Calculated properties

1. polar Pca2₁ phase of ZrO2 with 6.25 cat.% Y and 6.25 cat.% Ta, (001) film, εxx = εyy = -2%, single SQS cell (Zr28Y2Ta2O64): r2SCAN (remark: not checked against measurements) calculated VBM–CBM gap (counting any defect levels) 4.16 eV
2. La-doped polar orthorhombic HfO2 (Pca2₁) with La on 6.25% of cation sites and charge-compensating vacancies on 1.56% of O sites, (001) film, εxx = εyy = -1%, single SQS cell (Hf30La2O63): HSE06 on r²SCAN+rVV10 geometries (remark: not checked against measurements) calculated VBM–CBM gap (counting any defect levels) 5.08 eV
3. R3c-LiTaO3, 180° wall on (10-10), ferroelectric X wall, ε1 = ε2 = +1% (axis 3 polar): HSE06 on r²SCAN+rVV10 geometries (remark: not checked against measurements) calculated VBM–CBM gap (of a single domain, on the supercell's k-mesh) 5.38 eV, calculated VBM–CBM gap (with the walls, on the supercell's k-mesh) 4.98 eV, valence band maximum referenced to the monodomain VBM 0.05 eV, CBM relative to the single-domain CBM -0.35 eV
4. wurtzite GaN co-doped with Sr (25% of cation sites) and Sn (25% of cation sites), σ = 0, Ga24Sr12Sn12N48 SQS (one configuration), lowest path found for P reversal of 48 f.u., no constraint on the path: HSE06 on r²SCAN+rVV10 geometries (remark: a structure has almost no gap, so the k-mesh may be too coarse) calculated VBM–CBM gap (at the transition state) 1.19 eV
5. t-phase ZrO2 (space group P42/nmc) with 12.5 cation% Te, 0 GPa, Zr28Te4O64 quasirandom supercell, single configuration: HSE06 on r²SCAN+rVV10 geometries (remark: not checked against measurements) calculated VBM–CBM gap (counting any defect levels) 4.34 eV
6. layered hexagonal (held flat) AlN with Lu on 8.33% of the cation sites, clamped to the wurtzite phase's (0001) plane at -2% biaxial strain, one quasi-random Al44Lu4N48 cell: HSE06 on r²SCAN+rVV10 geometries (remark: this method missed its lab check) calculated VBM–CBM gap (counting any defect levels) 4.10 eV
7. tetragonal (P42/nmc) HfO2 with uncompensated O vacancies on 3.12% of the O sites, sharing the in-plane lattice of the polar phase's (111) film at +2% biaxial strain, in the orientation where its own energy is lowest, Hf32O62 computational cell: HSE06 on r²SCAN+rVV10 geometries (remark: not checked against measurements; the tetragonal cell is distorted, and is tetragonal only on average) calculated VBM–CBM gap (counting any defect levels) 2.07 eV
8. hexagonal wurtzite Al0.67Sc0.33N with a cation-site Ti fraction of 4.17% and an anion-site C fraction of 4.17%, 0 GPa, Al30Sc16Ti2C2N46 quasirandom supercell, single configuration: HSE06 on r²SCAN+rVV10 geometries (remark: this method missed its lab check) calculated VBM–CBM gap (counting any defect levels) 3.84 eV